Computed values

amorphous HfO₂ bearing 6.7 surface OH per nm², one impact of a neutral 25 eV Ar atom, θ = 0° from the surface normal, impact parameter b = 1.81 Å (H, depth 0.8 Å) and 1.95 Å (O, depth 1.2 Å), T_slab = 0 K, depth = 0 at the topmost host atom, negative above / r²SCAN molecular dynamics (remark: one trajectory, not a mean; a learned potential made the glass) / nearest-neighbor distance d_NN of the projectile at 176.4 fs 3.12 angstrom
reconstructed bare β-Si₃N₄(0001), one impact of a neutral 5 eV Cl atom, θ = 0° from the surface normal, impact parameter b = 1.78 Å (N, depth 0.8 Å) and 0.46 Å (Si, depth 1.9 Å), T_slab = 0 K, depth = 0 at the topmost host atom, negative above / r²SCAN molecular dynamics (remark: one trajectory, not a mean) / nearest-neighbor distance d_NN of the projectile at 1.3 fs 3.41 angstrom / nearest-neighbor distance d_NN of the projectile at 12.9 fs 2.89 angstrom / nearest-neighbor distance d_NN of the projectile at 24.1 fs 2.43 angstrom / nearest-neighbor distance d_NN of the projectile at 35.8 fs 2.10 angstrom / nearest-neighbor distance d_NN of the projectile at 47.1 fs 1.84 angstrom / nearest-neighbor distance d_NN of the projectile at 61.1 fs 2.21 angstrom
MoS₂ monolayer, one impact of a neutral 50 eV Ar atom, 75° off normal, 0 K slab, initial line of flight 1.18 and 0.63 Å from two S atoms of the top layer, depth z positive into the slab from the outermost host atom / r²SCAN molecular dynamics (remark: one trajectory, not a mean) / nearest-neighbor distance d_NN of the projectile at 0.8 fs 3.77 angstrom / nearest-neighbor distance d_NN of the projectile at 5 fs 3.49 angstrom / nearest-neighbor distance d_NN of the projectile at 9.2 fs 3.33 angstrom / nearest-neighbor distance d_NN of the projectile at 13.4 fs 3.29 angstrom / nearest-neighbor distance d_NN of the projectile at 17.6 fs 3.37 angstrom / nearest-neighbor distance d_NN of the projectile at 21.8 fs 3.00 angstrom
amorphous Al₂O₃ bearing F, in a rearranged configuration, one impact of a neutral 25 eV Ar atom, at normal incidence onto a 0 K slab, aimed 0.1 Å from the highest Al, flight line 0.84 Å from F (1.3 Å above the top) and 0.10 Å from Al (at the top), depth below the top host atom, heights above it negative / r²SCAN molecular dynamics (remark: one trajectory, not a mean; a learned potential made the glass) / nearest-neighbor distance d_NN of the projectile at 63.4 fs 2.60 angstrom / nearest-neighbor distance d_NN of the projectile at 91.9 fs 2.35 angstrom / nearest-neighbor distance d_NN of the projectile at 120.9 fs 2.95 angstrom / nearest-neighbor distance d_NN of the projectile at 146 fs 3.42 angstrom / nearest-neighbor distance d_NN of the projectile at 173.7 fs 3.90 angstrom
bare TiN(100), one impact of a neutral 5 eV O atom, incident along the normal, on a line that passes 1.08 Å from N at the top and 1.12 Å from Ti 0.2 Å below the top, slab at 0 K, depths below the host's highest atom, negative above it / r²SCAN molecular dynamics (remark: one trajectory, not a mean) / nearest-neighbor distance d_NN of the projectile at 1.1 fs 3.01 angstrom / nearest-neighbor distance d_NN of the projectile at 8.7 fs 2.46 angstrom / nearest-neighbor distance d_NN of the projectile at 15.5 fs 1.97 angstrom / nearest-neighbor distance d_NN of the projectile at 23.1 fs 1.38 angstrom / nearest-neighbor distance d_NN of the projectile at 24.1 fs 1.36 angstrom / nearest-neighbor distance d_NN of the projectile at 34.8 fs 1.85 angstrom
(100) surface of silicon, initially bare with p(2×2) buckled dimers, after addition of 10.2 chlorine atoms per square nanometer, one impact of a neutral 15 eV Ar atom, incident along the normal, aimed at a point 0.1 Å from the middle of the widest gap between the top atoms, trajectory axis 0.29 Å from Cl sitting 1.1 Å below the top and 0.60 Å from Si sitting 3.0 Å below the top, slab temperature 0 K, depth below the host's uppermost atom (above it counts as negative) / r²SCAN molecular dynamics (remark: one trajectory, not a mean) / nearest-neighbor distance d_NN of the projectile at 89.6 fs 3.06 angstrom / nearest-neighbor distance d_NN of the projectile at 128.6 fs 3.11 angstrom / nearest-neighbor distance d_NN of the projectile at 206.6 fs 3.91 angstrom / nearest-neighbor distance d_NN of the projectile at 284.6 fs 3.38 angstrom / nearest-neighbor distance d_NN of the projectile at 323.6 fs 3.37 angstrom / nearest-neighbor distance d_NN of the projectile at 407.6 fs 4.01 angstrom
bare Ru(0001), one impact of a neutral 50 eV Ar atom, incident along the normal, on a line that passes 1.49 Å from Ru at the top and 1.54 Å from Ru at the top, slab at 0 K, depths below the host's highest atom, negative above it / r²SCAN molecular dynamics (remark: one trajectory, not a mean) / nearest-neighbor distance d_NN of the projectile at 29 fs 1.67 angstrom / nearest-neighbor distance d_NN of the projectile at 86 fs 2.50 angstrom / nearest-neighbor distance d_NN of the projectile at 155.6 fs 2.79 angstrom / nearest-neighbor distance d_NN of the projectile at 220.6 fs 2.67 angstrom / nearest-neighbor distance d_NN of the projectile at 261.3 fs 4.06 angstrom